DFT results

- boundary diffusion of B along the Σ13 (510)[001] symmetric tilt GB in body-centered cubic Mo: r²SCAN (remark: this method missed its lab check) activation energy including any defect formation (along [001]) 2.80 eV, activation energy including any defect formation (along [1-50]) 3.85 eV, activation energy in the easiest direction minus the bulk's 1.52 eV, activation energy in the easiest direction minus the bulk's, plus the segregation energy -2.44 eV
- homogeneous gas-phase silylation step VCl4 + SiH2Cl2 → V(SiHCl2)Cl3 + HCl: PBE0-D3(BJ)//ωB97X-D3(BJ) (remark: not checked against measurements; spin-contaminated) activation enthalpy at 298 K (from separated reactants, doublet path) 139.9 kJ/mol
- zinc-blende GaAs [F-43m], N on As's site next to S on As's site, charge 0, spin 1/2, about Cs symmetry, nucleus: N with 4 Ga at 2.04 to 2.08 Å, part of the defect, 2.08 Å from the atom with the most spin: r2SCAN on HSE06 geometries (remark: this charge is never the stable one; probably depends on the cell's size) quadrupole coupling eQVzz/h of ¹⁴N -0.30 MHz, net spin on the atom (in its Voronoi cell) 0.092 electrons
- Cu substituting for Mo at the coincidence interface of tetragonal MoSi2(110) with bilayer graphene, substitution at the most open Mo site, coverage one solute per 0.71 nm², 4:13 surface-cell coincidence, twist 13.9°, graphene strained 2.1%/1.8%: r2SCAN+rVV10 (remark: not checked against measurements; an idealized interface, with no sites tried inside the graphene) segregation energy from a substitutional site in bulk MoSi2 (negative if bound) -2.91 eV
- O vacancy with added 2 H near the interface of amorphous Al2O3 on ZnO(11-20), 0.5 Å deep in ZnO, measured from interface 1: r²SCAN (remark: one site in one model; one charge is only metastable; the same calculation in HSE06 missed its lab check) transition level above valence band of ZnO (+2/+1) 4.13 eV, transition level above valence band of ZnO (+2/0) 2.13 eV
- reaction AlCl3* → AlCl2* + Cl* on Al-terminated γ-TiAl(110) precovered with 8.8 Cl per nm², in-plane cell area 1.37 nm²: harmonic transition-state theory on optB88-vdW//rev-vdW-DF2 (remark: the same calculation in rev-vdW-DF2 missed its lab check on clean surfaces' barriers; the layer has a lower arrangement that the search missed; the surface itself rearranges; the layer rearranges into a higher form than its reference, and a lower one may exist; the search may have missed a lower arrangement of the layer; may include a further rebuilding of the surface; the layer is metastable; only an estimate, as no saddle converged; may be too fast, as any rise to the separated fragments isn't counted) log10 of the reaction probability per collision from the gas (300 °C, if the layer doesn't block it) -10.7
- cyclo[C(CO)CHCHCHCH]_ads → cyclo[C(CO)CCHCHCH]_ads + H_ads at the platinum (111) surface: rev-vdW-DF2 C-H distance in the transition state (breaking bond) 1.57 Å, magnitude of the transition state's imaginary frequency (rigid slab) 799 cm-1, net Bader charge on the adsorbate in the transition state -0.05 e, zero-point correction to the forward barrier -0.14 eV
- Pd [Fm-3m], Ar migration by the interstitial mechanism, at rest Ar takes a site of Pd and pushes that atom out, at the highest saddle for diffusion in three dimensions, Ar next to 6 Pd, host Pd displaced off the lattice sites: r²SCAN (remark: run without spin, though r2SCAN would give the crystal moments; rough, from a coarse k-mesh) relaxation volume 33.1 Å³
- reaction Ru(Me-amd)2(CO)2* → Ru(Me-amd)2(CO)* + CO* on Ru(0001) precovered with 1.9 Me-amd per nm², 1.59 nm² cell, Me-amd: N,N'-dimethylacetamidinate: harmonic transition-state theory on optB88-vdW//rev-vdW-DF2 (remark: the same calculation in rev-vdW-DF2 missed its lab check on clean surfaces' barriers; no saddle, as the path falls straight to the products; may be too fast, as any rise to the separated fragments isn't counted) log10 of the forward rate constant in s⁻¹ (200 °C) 11.1, log10 of the forward rate constant in s⁻¹ (300 °C) 11.4, log10 of the forward rate constant in s⁻¹ (400 °C) 11.7, log10 of the reaction probability per collision from the gas (300 °C, if the layer doesn't block it) 0.0
- a-Si3N4 with coverages of 4.3 nm⁻² for F and 4.3 nm⁻² for NH, etch step (*N)SiF3 + CHF3(g) → *N(CHF2) + SiF4(g) (CHF3 breaking the last Si-N back bond; once the site has reacted with 2 HF), Si site, reactant r(Si-F) = 1.57, 1.58, 1.58 Å and r(Si-N) = 1.67 Å, rupture of the 1.67 Å bond, A_cell = 1.16 nm²: rev-vdW-DF2//r2SCAN+rVV10 (remark: not checked against measurements; its edge-sharing tetrahedra may be unusually reactive; one patch of a glass that a learned potential made; one site of one small amorphous model; the surface is metastable, as it has a lower form) reaction energy (from the separated reactants to the separated products) -0.62 eV, reaction energy (from the separated reactants to the adsorbed products, before desorption) -0.90 eV, desorption energy of the gaseous product 0.28 eV
- aqueous cleavage of the Ge-Ge bond of GeH2(OH)-GeH3 (a cluster model of germanium) by F⁻ with NH4⁺, 3 extra explicit H2O, preassociated etchant at 1 mol/L, alternative to the lowest path found, direct route, no adduct: ωB97M-V/SMD//B3LYP-D4 (remark: this method missed its lab check; ωB97M-V's barriers for Ge and SiGe are far above those from measured etch rates) Gibbs energy barrier at 25 °C (largest rise from the reactants or any minimum reached first) 125.6 kJ/mol
- Y-doped m-HfO2 (P21/c), 12.5 cat% Y, with 3.12% compensating O vacancies, in-plane lattice fixed to the polar phase's (001) plane at 0% biaxial strain, most stable orientation of this phase, one Hf28Y4O62 special quasirandom structure: GGA-PBEsol (remark: not checked against measurements) energy relative to the polar Pca21 film -25.7 meV per formula unit
- AlH(CH3)2* dissociation to AlH(CH3)* + CH3* on the Al termination of θ-CuAl2(001) at a precoverage of 9.6 Cl atoms nm⁻², in-plane cell area 1.46 nm²: harmonic transition-state theory on RPBE//rev-vdW-DF2 (remark: the layer has a lower arrangement that the search missed; the barrier may be too high, as the path starts above the reactants' lowest state; the surface itself rearranges; the layer rearranges into a higher form than its reference, and a lower one may exist; may include a further rebuilding of the surface; any barrier to entering the layer is left out) log10 of the reaction probability per collision from the gas (300 °C, if the layer doesn't block it) -16.3
- HF-dosed clean amorphous HfO2, 0.8 HF/nm², recoil ejection of HfF from the surface, single-trajectory MD, 27.29 eV recoil of the whole HfF group along the outward surface normal, 5 Hf-O bonds to the surface, Hf 2.00 Å below the highest atom, 1.19 nm² cell, 0 K, departing fragment including ligands taken along by the kicked atoms and excluding any that broke off: r2SCAN molecular dynamics (remark: a learned potential made the glass) kinetic energy of the departing fragment along the normal (at 220.3 fs) 4.32 eV, kinetic energy of the departing fragment along the normal (at 245.8 fs) 3.16 eV, kinetic energy of the departing fragment along the normal (at 272.8 fs) 3.34 eV
- the aqueous cleavage of the Si-Si bond of SiH3-SiH3 (a cluster model of silicon) by HF2⁻, 4 further explicit waters, etchant at 1 mol/L, associative path: ωB97M-V/SMD//B3LYP-D4 (remark: this method missed its lab check; no saddle was found, so a constrained structure stands in for it) Gibbs energy of the second transition state relative to the separated reactants (Si-Si breaks, 25 °C) 90.5 kJ/mol
- perovskite CaTiO3 with 1 In and 1 Nb both substituting for Ti per 8 formula units, lowest-energy config. found, stress = 0, SG P1, pseudocubic a ≤ b ≤ c: PBEsol on r2SCAN+rVV10 geometries (remark: not checked against measurements) mean Born effective charge of O along a -2.93 e, mean Born effective charge of O along b -2.90 e, mean Born effective charge of O along c -2.87 e